Calculated properties

optB88-vdW//rev-vdW-DF2 predicts that SiH3CH3 adsorbed on the C6H6-precovered, Si-terminated C54-TiSi2(111) surface (1.7 C6H6/nm²) (1.82 nm² surface supercell) (remark: the same calculation in rev-vdW-DF2 missed its lab check on clean surfaces; an adsorbed state may be short-lived; the clean surface's cell may differ in width; it binds differently on the clean surface) has a ΔE_ads relative to the clean surface (positive = weaker adsorption) of -0.03 eV.

RPBE gives diffusion of N along the Σ11 (113)[1-10] symmetric tilt GB in fcc Ag (remark: the same calculation in r2SCAN missed its lab check) a [1-10] diffusion activation energy, migration plus any defect formation of 0.53 eV, a [33-2] diffusion activation energy, migration plus any defect formation of 0.69 eV, an activation energy difference relative to bulk diffusion, along the easiest direction of 0.03 eV and an activation energy of the triple product sδD_gb minus that of bulk diffusion (easiest direction) of -0.24 eV.

DFT-HSE06 gives a C dopant on an O site adjacent to an Y dopant on a Hf site in ferroelectric orthorhombic hafnium(IV) oxide (most stable geometry for each charge state) (remark: not checked against measurements) a change in defect formation energy at -1.5% volumetric strain under hydrostatic deformation, charge state +1, Fermi level at the VBM of 224 meV, a change in defect formation energy at +1.5% volumetric strain under hydrostatic deformation, charge state +1, Fermi level at the VBM of -224 meV, a strain-induced shift in formation energy under -2% in-plane biaxial strain on (001), q = +1, EF = E_VBM of 500 meV, a strain-induced shift in formation energy under +2% in-plane biaxial strain on (001), q = +1, EF = E_VBM of -510 meV, a formation energy change ΔE_form at the VBM for defect charge +1 (uniaxial stress ∥ [100], -1% strain) of 15 meV and a formation energy change ΔE_form at the VBM for defect charge +1 (uniaxial stress ∥ [100], +1% strain) of -18 meV.

RPBE on rescaled rev-vdW-DF2 geometries gives outward migration of atomic fluorine at the aluminum-terminated (100) surface of NiAl (3 F* per cell, areal density 4.5 nm⁻², weakest-binding F emerging from its minimum-energy site ≤ 2.15 Å deep to its minimum-energy surface site, other F* staying adsorbed) (remark: not checked against measurements; metastable, as a structure with another adatom moved lies lower; a lower minimum on the inner side makes the barrier from there higher; the saddle leads to a state with another adatom moved) an overall activation energy (no ZPE) of 0.81 eV.

DFT (LDA) gives polar Pca2₁ Hf0.5Zr0.5O2 containing Mg on 3.12% of cation sites together with compensating O-site vacancies on 1.56% of O sites ((001) film, +3% biaxial strain, Zr16Hf15MgO63 SQS cell, homogeneous polarization switching via Pbcm with O crossing the cation planes) (remark: the same calculation in r2SCAN+rVV10 missed its lab check; real films switch at far lower fields) an intrinsic coercive field from the maximum slope of the switching path, forward of 14.5 MV/cm and an intrinsic coercive field for backward switching, from the steepest slope of the energy path of 14.5 MV/cm.

r²SCAN on r²SCAN+rVV10 geometries gives the reaction Si-CH3 + H2S → Si-SH + CH4 of one molecule with one Si-CH3 bond in methylated silica glass (SiCOH) with three Si atoms per methyl group (simulation cell Si30C10O55H30) (for one representative 1.84 Å Si–C bond, attacked Si coordinated by 3 O and 1 C, leaving C by 3 H and 1 Si, at 110°, 111° and 111° to the breaking bond) (remark: the same calculation in r2SCAN+rVV10 missed its lab check on reaction energies; the glass is a bond-switching model) a net reaction energy (zero at infinitely separated molecule and glass, byproduct evolved as free gas, exothermic negative) of -0.58 eV.

DFT-r2SCAN gives chlorine trapped by the nitrogen vacancy in hexagonal vanadium(III) nitride (P-6m2) (6 V and 8 N around the Cl atom, energy to form the vacancy counted, Cl2 gas as the Cl source, removed N placed in a pure N reservoir) (remark: not checked against measurements) a dissolution energy neglecting zero-point vibrations of 4.20 eV and a ZPE-corrected solution energy of 4.27 eV.

ωB97X-D3(BJ) gives the reactant adduct in the vapor-phase protolysis step WCl5 + H2O2 → W(OOH)Cl4 + HCl (total electron spin 1/2) a H–Cl separation for the bond created by the reaction of 2.23 Å and a Mayer bond order of the new H–Cl bond made by the reaction of 0.09.

DFT-HSE06 predicts that a Ga dopant on a Mg site in magnesium monoxide (charge 0, spin 1/2, about Oh symmetry, nucleus: Mg with 6 O at 2.10 Å, 5.95 Å from the atom with the most spin, mean of 12 alike) (remark: this charge is never the stable one; the isotropic part lacks core polarization) has an A_iso(²⁵Mg) of -0.98 MHz and an axial component b of the ²⁵Mg hyperfine tensor (A∥ = A_iso + 2b) of -0.02 MHz.

ωB97X-D3(BJ) gives the reactant complex of the gas-phase protolysis In(CH3)Cl2 + HCl → InCl3 + CH4 (singlet) a S − ΣS(free reactants) at 298 K, 1 bar of -116.3 J/(mol K) and a net charge of the first reactant fragment from Hirshfeld population analysis of -0.15 e.

r²SCAN on HSE06 geometries gives Au at a substitutional site adjacent to a Fe interstitial in elemental silicon (charge +1, spin 1, about Cs symmetry, nucleus: Fe with 9 Si at 2.42 to 2.86 Å and 1 Au at 2.59 Å, part of the defect and with the most spin) (remark: may be spin-contaminated) a Voronoi spin population of the atom of 2.519 electrons.

HSE06 on r²SCAN geometries (VASP) predicts that S on C's site at the quadruple Shockley stacking fault (4,4) on (0001) in SiC (P63mc) (4H polytype, Zhdanov numbers counted towards the Si face, charge 0) (remark: not checked against measurements; the charge may not stay on the guest; a lower structure may be missing) has a segregation energy at the site closest to the fault plane (relative to the bulk hexagonal site, negative if bound) of -0.273 eV and a segregation energy E_seg for the most favorable site near the fault (referenced to the hexagonal site in the bulk, negative values indicate attraction) of -0.584 eV.

r²SCAN-D4//ωB97X-D3(BJ) gives the product complex of the gas-phase abstraction NbH3Cp2 + O → NbH2Cp2 + OH (triplet) (remark: not checked against measurements) a H_rel (298 K, separated reactants as zero) of -208.9 kJ/mol.

r²SCAN ΔSCF on r²SCAN+rVV10 geometries gives a surface Ir atom (bonded to 9 Ir, and to P of the adsorbate; 1.0 Å below the adsorbate-free surface's top heavy atom) beside intact adsorbed PCl3 on Ir(111)-(2×2) with 0.25 ML of O in fcc sites (θ = 0.98 nm⁻²) (remark: its lab check passed, but had no case like this; at best metastable, as a reacted form is lower) a binding energy of the Ir 4f7/2 photoemission line (zero at the Fermi level, calibrated using one measured line) of 60.68 eV, an Ir 4f7/2 CLS relative to the substrate component of -0.13 eV, an initial-state contribution to the Ir 4f7/2 core-level shift relative to the substrate peak of -0.43 eV and a final-state relaxation term in BE(Ir 4f7/2) − BE(substrate Ir 4f7/2) of 0.30 eV.

harmonic transition-state theory on r²SCAN+rVV10//rev-vdW-DF2 predicts that the reaction CoCp2* → Co(Cp)* + (Cp)* on Co/Si-terminated CoSi(100) precovered with 1.9 (Cp) per nm² (1.56 nm² surface supercell) (remark: the same calculation in rev-vdW-DF2 missed its lab check on clean surfaces' barriers; the energy of spin polarization is rev-vdW-DF2's; a lower path may have been missed; DFT didn't follow the whole path; the slab's lower magnetic state isn't used; may be too fast, as any rise to the separated fragments isn't counted; may be off by tenths of an eV, from the treatment of spin) has a log10 kf(200 °C) in s⁻¹ of -6.4, a log10 kf(300 °C) in s⁻¹ of -3.2 and a log10 kf(400 °C) in s⁻¹ of -0.9.

HSE06 ΔSCF on r²SCAN geometries gives a Ga atom (neighbours O at 1.88, 1.90, 1.97 and 2.01 Å; H at 1.65 Å; nearest metal Ga at 2.94 Å; 1.65 Å from the defect) at an O vacancy holding one H (charge +1; as H on metal; the missing O was bonded to 2 Ga and 1 Zn; nearest metals Zn at 1.7 Å, Ga at 1.8 Å, Ga at 3.1 Å, Ga at 3.3 Å and Ga at 3.3 Å) in amorphous gallium-zinc oxide (2:1 Ga:Zn) (remark: not checked against measurements; a learned potential made the glass; without the cell's charged background, about 0.2 eV higher per unit of positive charge) a gallium 2p core-level binding energy minus its mean value in the film without defects of 0.05 eV.

DFT-r2SCAN gives an ordered alloy with Se on 1 of 16 Cu sites in Cu (Fm-3m) (neutral Cu15Se cell of symmetry Im-3m, in tension along [110], other stresses relaxed) a relative change in volume ΔV/V0 under 1% tensile strain of 0.2 %, a relative change in volume ΔV/V0 under 2.5% tensile strain of 0.6 %, a relative change in volume ΔV/V0 under 5% tensile strain of 1.1 %, a relative change in volume ΔV/V0 under 6.2% tensile strain of 1.3 %, a relative change in volume ΔV/V0 under 7.5% tensile strain of 1.4 % and a relative change in volume ΔV/V0 under 8.2% tensile strain of 1.4 %.

optB88-vdW//rev-vdW-DF2 predicts that dissociation of adsorbed Si2H6 into 2 adsorbed SiH3 on Mo(321) at a Si precoverage of 5.4 nm⁻² (1.11 nm² surface supercell) (remark: the same calculation in rev-vdW-DF2 missed its lab check on clean surfaces' barriers; an adsorbed state may be short-lived; the barrier may be far too high, as the top wasn't joined to the reactant; no saddle, as the path falls straight to the products; further bonds break past the saddle) has a height of the proposed path's energy maximum above the individually adsorbed products of 1.74 eV.

ωB97M-V//ωB97X-D3(BJ) gives the gas-phase dissociative ionization e⁻ + CrO2Et2 → CrO2Et + C2H5⁺ + 2 e⁻ (remark: not checked against measurements; unsure, as CCSD(T) disagrees; the double hybrid and the other functionals disagree) a thermodynamic energy threshold E_thr at 0 K of 9.75 eV.

r²SCAN+rVV10 on rescaled r²SCAN geometries predicts that a P interstitial in tetragonal moly disilicide (I4/mmm) (P_PH3 = P_H2 = 1 bar, solid solution only, compounds not considered) (remark: not checked against measurements) has a common logarithm of the equilibrium P-to-host atom ratio in solid solution at 100 °C of -73.7, a common logarithm of the equilibrium P-to-host atom ratio in solid solution at 400 °C of -40.4 and a common logarithm of the equilibrium P-to-host atom ratio in solid solution at 800 °C of -24.8.

DFT-r2SCAN predicts that SnO2 (space group P42/mnm) with 1.04% of the O atoms replaced by I (5.7×10²⁰ cm⁻³) (neutral-dopant supercell, cell held at the pristine r2SCAN lattice, mirror-only site symmetry, spin-orbit coupling omitted) (remark: not checked against measurements; another form is close in energy, and other methods may prefer it) has a number of free electrons per dopant atom of 1.

PBEsol on r²SCAN geometries gives Ir migration by the interstitial mechanism in WSi2 (I4/mmm) (remark: not checked against measurements; may not be converged with the cell's size) a formation energy of the highest transition state for Ir migration, referenced to bulk Ir of 8.05 eV.

r²SCAN with semicore states predicts that an In atom (bonded to 6 O at 2.09 to 2.36 Å) in amorphous InGaZnO_x (In/Ga/Zn molar ratio 2/1/3) (pristine, quenched model 5) (remark: such values missed their lab check, which had only other elements; a learned potential made the glass) has a ¹¹⁵In quadrupolar coupling constant C_Q of -223 MHz.

DFT-HSE06 predicts that Cl on O's site next to a vacancy of O in wurtzite BeO (P63mc) (in the lowest form on its migration path) (remark: a rival form or path lies close; not checked against measurements) has a V_rel (q = +1, EF = VBM) of 8.8 Å3 and a relaxation volume of the defect with charge +1, electron chemical potential at the CBM of 16.8 Å3.

HSE06 band edges on the r²SCAN+rVV10 line-up gives a short-circuited TiN(111)/Hf0.5Zr0.5O2(001)/TiN(111) capacitor with a polar Pca2_1 film and N-terminated electrodes (8 cation planes thick, ordered alloy, rock-salt TiN strained to fit the film, abrupt single-domain model, polarization counted from cubic fluorite, with 1/2 O added and 1/2 H added for each outermost cation at its top interface, polarized toward the top interface) (remark: this method missed its lab check; an electrode reconstructed) an electron barrier height for polarization directed away from the interface of 2.55 eV, an electron Schottky barrier height with polarization pointing toward the interface of 2.80 eV, a hole barrier Φh at the interface with negative bound polarization charge of 3.21 eV and a p-type Schottky barrier with polarisation pointing towards the interface of 2.97 eV.

RPBE//rev-vdW-DF2 gives the surface reaction AlCl3I* → AlCl3* + I* over η2-CuAl(001) (Al/Cu termination, b < c < a setting) a forward barrier Ea,fwd, referenced to the adsorbed reactant of 0.09 eV.

CCSD(T)//ωB97X-D3(BJ) predicts that the gas-phase dissociation CuCl(NMe3) → CuCl + NMe3 (remark: not checked against measurements) has a BDE at 0 K of 2.20 eV.

DFT-r2SCAN predicts that an O vacancy near the interface of amorphous La2O3 on amorphous HfO2 (5.2 Å into the amorphous HfO2 from interface 2, at a site bonded to 3 Hf, Fermi level at the VBM of amorphous La2O3, against O2 molecules) (remark: one site in one model; not converged with the cell's size; not checked against measurements) has a defect formation energy in charge state 0 of 6.55 eV.

optB88-vdW//rev-vdW-DF2 gives the dissociation step *CCHCHC(O)CCHCHC → *CCHCHCCO + *CHCHC on the (111) facet of Pt (remark: not checked against measurements) a ΔrE for separately adsorbed species of -0.28 eV.

rev-vdW-DF2 predicts that the band of the C-H stretch of CH3 bonded to N (2 modes per cell) at the reacting site after the step O-HfCl3* + Me2NNH2 → O-HfCl2(NHNMe2)* + HCl (earlier: HfCl4 binds at O-H and loses Cl as HCl) on hydroxylated α-cristobalite SiO2(101) (single silanols, 4.9 OH/nm²) (1.6 nm² supercell) (remark: such values missed their lab check in r2SCAN+rVV10; the product may have lower forms) has an intensity-weighted average harmonic wavenumber of 3013 cm-1.

DFT-PBEsol predicts that bismuth cluster (n = 3) on a bare RuO2(110) substrate (unreacted with the surface) (remark: the same calculation in r2SCAN+rVV10 missed its lab check; the slab's magnetism may be an artefact) has a heaped or upright form energy, taken relative to the flat-lying form of 1.22 eV.

r²SCAN with semicore states gives an In atom (bonded to 6 O at 2.13 to 2.35 Å) (the lower in coupling of 2 such) in amorphous InGaZnO_x (In/Ga/Zn molar ratio 4/1/1) (pristine, quenched model 5) (remark: such values missed their lab check, which had only other elements; a learned potential made the glass; the sign means little, as η is near 1) a ¹¹⁵In quadrupolar coupling constant C_Q of -212 MHz.